DFT results

PBEsol predicts that ordered ZrS0.5Se0.5Te (Pmm2) has an E_form of -0.98 eV atom⁻¹.

r2SCAN predicts that CdZrSi2O7 (C2) (uniaxial strain ∥ [100]: -1.5%) has a hole effective mass (harmonic mean over directions) of 2.416 m_e, an energy relative to the unstrained structure of 1.793 meV per atom and a stress along the uniaxial loading direction (positive for tension) of -2.943 GPa.

PBEsol predicts that HfSn2S4Se2 (P-3m1) (remark: doubtful: it includes the strain energy of another functional's geometry) has an E_form of -0.79 eV atom⁻¹.

LDA gives B2Se3 (P3121) a calculated band gap of 1.38 eV.

PBEsol gives La4Cu4O4SSe3 (P4mm) (uniaxial strain ∥ [110]: -0.8%) a cell volume per atom of 17.1 A^3/atom.

r2SCAN+D3(BJ) predicts that Sb3Te4 (R-3m) has a cell volume per atom of 31.9 A^3/atom.

PET-OMat-S (machine-learned potential) predicts that SnCd2HgS4 (I-42m) has an elastic modulus C11 of 55.14 GPa, an elastic modulus C12 of 42.52 GPa, an elastic modulus C13 of 43.20 GPa, an elastic modulus C33 of 55.40 GPa and an elastic modulus C44 of -5.91 GPa.

PBEsol gives ScPd (Cmmm) (remark: doubtful: it relaxed to a cell whose proportions differ from the given one's by over 8%) an electronic DOS in a window of about ±0.4 eV centered on the Fermi energy of 0.722 states/eV per atom.

HSE06 gives Sr3Lu2O5Te (P4/mmm) an E_form of -2.99 eV atom⁻¹.

PBEsol gives MgLi2SiSe4 (I-42m) a lowest q = 0 optical phonon frequency ν_opt (minus sign if imaginary) of 64.53 1/cm.

r2SCAN predicts that WGe2 (tungsten digermanide) (I4/mmm) (-2.4% (110) biaxial strain) has a calculated band gap of 0.00 eV.

HSE06 predicts that SrTiV2O8 (P-3m1) (+1.2% (11-20) biaxial strain) has an a-axis length of 5.526 Å, a lattice parameter c of 6.810 Å, a crystal density of 3.405 g/cm3, a mean nearest-neighbour distance of 1.788 Å, a shortest V–neighbor distance in the first coordination shell of 1.627 Å and a largest V–ligand distance in the first coordination shell of 1.730 Å.

PBEsol predicts that Cu3Sn (P6_3/mmc) (+2.4% (11-20) biaxial strain) has an electronic DOS in a window of about ±0.2 eV centered on the Fermi energy of 0.284 states/eV per atom, an energy relative to the unstrained structure of 6.264 meV per atom and a ⟨σ_∥⟩ (tension positive) of 3.340 GPa.

r2SCAN predicts that ordered Ba0.5Sr0.5NiSn (Cm) (-0.75% (001) biaxial strain) has a cell volume per atom of 26.3 A^3/atom.

optB88-vdW predicts that CsRbPtH4 (I-4m2) (uniaxial strain ∥ [100]: +2%) has a cell volume per atom of 22.2 A^3/atom.

r2SCAN predicts that Mg2SiO4 (P-3m1) has an electron band mass of 0.42 m_e.